Calculated properties

r²SCAN with HSE06 band edges predicts that Ge_i in scheelite-type zirconium germanate (in the growth regime where the defect forms most readily) (remark: further charges may be stable) has an E_f(q = +4, EF = E_VBM) of -7.84 eV, an E_f(q = +3, EF = E_VBM) of -3.48 eV, an E_f(q = +2, EF = E_VBM) of -0.47 eV, an E_f(q = +1, EF = E_VBM) of 4.16 eV and an E_f(q = 0, EF = E_VBM) of 7.48 eV.

r²SCAN with HSE06 band edges predicts that H_i in CdSO4·H2O [#14] (in the growth regime where the defect forms most readily) has an E_f(q = +1, EF = E_VBM) of -1.94 eV and an E_f(q = -1, EF = E_VBM) of 6.61 eV.

r²SCAN+rVV10 with HSE06 band edges predicts that v_Cd in HgCd3Te4 [#121] (2b position, fractional coordinates 0, 0, 0.5, optimal growth conditions for forming the defect) (remark: further charges may be stable) has an E_f(q = +2, EF = E_VBM) of 1.31 eV, an E_f(q = 0, EF = E_VBM) of 1.46 eV and an E_f(q = -2, EF = E_VBM) of 2.22 eV.

r²SCAN with HSE06 band edges predicts that Li on Mg's site in Mg3SeS2 [Immm] (site 2a at 0 0 0, in the growth that favours it most) (remark: further charges may be stable) has an E_f(q = +1, EF = E_VBM) of 1.58 eV, an E_f(q = 0, EF = E_VBM) of 0.92 eV and an E_f(q = -1, EF = E_VBM) of 1.34 eV.

r²SCAN+rVV10 with HSE06 band edges gives Mg on Ge's site in Cu2MgGeTe4 [I-42m] (in the growth that favours it most) (remark: further charges may be stable) an E_f(q = 0, EF = E_VBM) of 1.70 eV, an E_f(q = -1, EF = E_VBM) of 1.75 eV and an E_f(q = -2, EF = E_VBM) of 2.09 eV.

r²SCAN with HSE06 band edges predicts that Zn_P in Mg2ZnP2 [#156] (lattice site 1a (0 0 0.61), growth environment most favourable for its incorporation) (remark: further charges may be stable) has an E_f(q = -3, EF = E_VBM) of 6.18 eV.

r²SCAN with HSE06 band edges gives F_O in Bi14O16(SeO4)5 [#5] (4c site (0.23, 0.22, 0.31), in equilibrium with the host's decomposition products) an E_f(q = +1, EF = E_VBM) of -1.46 eV, an E_f(q = 0, EF = E_VBM) of 1.13 eV and an E_f(q = -1, EF = E_VBM) of 2.20 eV.

r²SCAN+rVV10 with HSE06 band edges gives C_P in AsP [#12] (in the growth regime where the defect forms most readily) (remark: further charges may be stable) an E_f(q = +1, EF = E_VBM) of 2.11 eV and an E_f(q = -1, EF = E_VBM) of 2.52 eV.

r²SCAN+rVV10 with HSE06 band edges predicts that Li_Zn in Ag2ZnSiTe4 [#82] (in the growth regime where the defect forms most readily) has an E_f(q = 0, EF = E_VBM) of 0.67 eV and an E_f(q = -1, EF = E_VBM) of 0.72 eV.

r²SCAN with HSE06 band edges predicts that F_O in TmMoO4F [#12] (4i site at (0.26, 0, 0.45), under the growth conditions most favorable for the defect) (remark: further charges may be stable) has an E_f(q = +1, EF = E_VBM) of -2.06 eV and an E_f(q = 0, EF = E_VBM) of 1.79 eV.

r²SCAN with HSE06 band edges gives Cu_i in AgNO3 (silver nitrate) [#161] (reservoirs: phases into which the host would decompose) (remark: further charges may be stable) an E_f(q = +1, EF = E_VBM) of 1.05 eV.

r²SCAN with HSE06 band edges gives Fe_Ca in SrCa3O4 [#221] (in the growth regime where the defect forms most readily) an E_f(q = -2, EF = E_VBM) of 10.79 eV.